SG4 predicts that Y incorporated on the Ti sublattice (Y_Ti) (10-fold site) in Ti2PtNiSi2 (titanium platinum nickel silicide) (R3m, No. 160) (1 out of 8) (remark: doubtful: it includes the strain energy of another functional's geometry) has a ΔE_sub of 0.87 eV. DSH predicts that a neutral missing Hf atom (v_Hf) (4-fold site) in ScHf2NbO8 (scandium hafnium niobium oxide) (I-4, No. 82) (24 atoms per supercell) has a calculated energy gap between occupied and unoccupied states of 3.758 eV, a net μ_spin per cell of 4 μB and a maximum local spin moment of 0.872 μB. PBEsol gives the (10-11) surface of V2Pd2C (vanadium palladium carbide) (R-3m, No. 166) (9.8-Å-thick slab) a WF of 4.39 eV. r2SCAN predicts that intermetallic YAl (Pm-3m, No. 221) has a V/N of 23.4 Å3/atom. r2SCAN predicts that the (10-10) surface of WCoGe (tungsten cobalt germanide) (P-62m, No. 189) (15.6-Å-thick slab) has a calculated band gap Eg of 0.00 eV. PBEsol gives Sr3Tl6As4P2 (P-1) an enthalpy of formation of -0.39 eV/atom. SCAN+rVV10 predicts that Ba2Au5As3 (barium gold arsenide) (C222, No. 21) has an electronic density of states near the Fermi level (within about 0.4 eV) of 0.301 states/eV per atom. rVV10 predicts that Au3Te6BrCl2 (P1) has a Hill-averaged shear modulus GH of 10.46 GPa, a Young's modulus (Voigt–Reuss–Hill average) of 28.51 GPa, an ω_max(Γ) of the simulation cell of 162.9 cm⁻¹, an AuTe2Cl–AuTe2Br mixing energy (Cm endmembers as reference) of 1.883 meV/atom, a Poisson's ratio from the Hill-averaged bulk and shear moduli of 0.363 and a longitudinal wave velocity of the polycrystalline aggregate of 2.647 km s⁻¹. PBEsol+DMFT gives intermetallic PdCuSn (P4/nmm, No. 129) a maximum PM-phase persistent d-shell moment of 0.014 μB, a largest unscreened (instantaneous) d-shell local moment of 0.676 μB and an effective mass enhancement of 1.008. rVV10 predicts that Bi incorporated on the Se sublattice (Bi_Se) (site 3 of 4) in Hf3TiSe4Te4 (P3m1, No. 156) (1 out of 12) has an electronic density of states near the Fermi level (within about 0.4 eV) of 0.420 states/eV per atom. PBEsol gives MgHg2Zn2Te5 (Imm2) a hole effective mass (harmonic mean over directions) of 0.117 m_0, a Hill-averaged shear modulus GH of 16.27 GPa, a Young's modulus (Voigt–Reuss–Hill average) of 43.42 GPa, a Poisson's ratio from the Hill-averaged bulk and shear moduli of 0.334 and a longitudinal wave velocity of the polycrystalline aggregate of 3.222 km s⁻¹. r2SCAN predicts that Cd3Zn2S5 (cadmium zinc sulfide) (C2, No. 5) has a V/N of 22.9 Å3/atom. HSE06 gives Si substituting for As in KZnAs (P-6m2) (1 in 12) (remark: doubtful: it includes the strain energy of another functional's geometry) a ΔE_sub of 2.49 eV. r2SCAN predicts that La3In2 (Immm) has an electronic density of states near the Fermi level (within about 0.2 eV) of 0.777 states/eV per atom. r2SCAN gives a neutral Si vacancy (site 2 of 5) in Ge4Si5C3 (P3m1) (48-atom cell, from the pure elements) an E_form of 3.01 eV. PBEsol predicts that Zr incorporated on the Pd sublattice (Zr_Pd) in CsCl-type PdCu (1 out of 16) has a ΔE_sub of -1.73 eV. r²SCAN+rVV10 gives LiTi3O6 (lithium titanium oxide) (R3, No. 146) an electronic density of states near the Fermi level (within about 0.4 eV) of 0.362 states/eV per atom, a spin polarization around the Fermi energy of 45.86 % and a maximum local spin moment of 0.335 μB. TASK gives a neutral Mo vacancy (site 3 of 3) in ZrMo3S7Te (P3m1) (36-atom cell) an electronic density of states near the Fermi level (within about 0.4 eV) of 0.230 states/eV per atom. SevenNet-l3i5+D3(BJ) (machine-learned potential) gives CdZn5Te6 (cadmium zinc telluride) (Cm, No. 8) an enthalpy of formation of -0.38 eV/atom. r²SCAN+rVV10 predicts that the (110) surface of PbHfO3 (lead hafnium oxide) (C2/m, No. 12) (3.7-Å-thick slab) has an electron affinity (EA) of 1.86 eV. RS-DDH predicts that Br incorporated on the Cl sublattice (Br_Cl) (site 4 of 4) in Li3CuCl4 (lithium copper chloride) (R3m, No. 160) (1 out of 16) has a calculated max. energy gap near EF of 5.264 eV and a calculated energy gap between occupied and unoccupied states of 5.264 eV. HSE06 predicts that intermetallic MnFe5Ni4 (110) (P4mm, No. 99) (3.4-Å-thick slab) (remark: doubtful: it includes the strain energy of another functional's geometry) has a specific surface energy of 1.73 J/m2. HSE06 gives Y2RuNi3Si4 (yttrium ruthenium nickel silicide) (P-4m2, No. 115) an electronic density of states near the Fermi level (within about 0.4 eV) of 0.281 states/eV per atom. r2SCAN predicts that Sb incorporated on the Te sublattice (Sb_Te) in Na5CuO2Te (P4/mmm, No. 123) (1 out of 4) has a cell parameter a of 4.699 angstrom, a unit-cell parameter c of 8.356 angstrom, a mean distance between the dopant and its 12 nearest neighbours of 3.239 angstrom and a volume change per atom of 0.444 %. HSE06 predicts that SnF3 (tin fluoride) (Fm-3m, No. 225) has a cell parameter a of 8.739 angstrom, a ρ of 3.497 g/cc, an average nearest-neighbor distance of 2.028 angstrom and a shortest interatomic distance of 1.975 angstrom. Measurements on it find a = 8.321 Å (γ, ordered ReO3 type, 497 K, neutron powder diffraction). PBEsol gives Mn incorporated on the Ni sublattice (Mn_Ni) in intermetallic Ru3NiAl4 (I4/mmm, No. 139) (1 out of 4) a ΔE_sub of 0.98 eV. PBEsol gives a neutral In interstitial in CuIn2Bi2 (C2/c) (30-atom cell) an electronic density of states near the Fermi level (within about 0.4 eV) of 0.392 states/eV per atom. optB88-vdW gives intermetallic CaIr2In7 (I4/mmm, No. 139) an electronic density of states near the Fermi level (within about 0.2 eV) of 0.556 states/eV per atom. HSE06 predicts that the (001) surface of Ni3Bi2Te2 (nickel bismuth telluride) (C2/m, No. 12) (11.5-Å-thick slab) (remark: doubtful: it includes the strain energy of another functional's geometry) has a specific surface energy of 0.39 J/m2. HSE06 gives a neutral missing Ge atom (v_Ge) (site 1 of 2) in Zr2Ge (zirconium germanide) (P31m, No. 157) (Ge-rich limit, 27-atom supercell) (remark: doubtful: it includes the strain energy of another functional's geometry) an E_form of 3.88 eV. r2SCAN predicts that β-W has an electronic density of states near the Fermi level (within about 0.4 eV) of 0.383 states/eV per atom. PBEsol predicts that a thin film exposing the (010) face of Cd4ZnS5 (cadmium zinc sulfide) (thickness ≈ 10 Å, indexed as {110} in the underlying cubic cell, Se substituted for the outermost S) has an average nearest-neighbor distance of 2.446 angstrom, a thickness d from the bottommost to the topmost atom of 8.808 angstrom and a substituent–host nearest-neighbor distance in the film of 2.551 angstrom.